| crystal | case | method | remark | C_Q(¹⁷O) [MHz] | η (EFG) |
|---|---|---|---|---|---|
| a-InGaZnO4 at a low density of 5.24 g/cm³ | O atom (bonded to 1 In, 2 Ga and 1 Zn; 2.80 Å from the defect) at an O vacancy (charge 0; the missing O was bonded to 1 In and 2 Zn; nearest metals In at 1.7 Å, Zn at 1.7 Å, Zn at 2.9 Å, Ga at 3.1 Å and Ga at 3.3 Å) | r²SCAN | such values missed their lab check; a learned potential made the glass | -3.34 | 0.43 |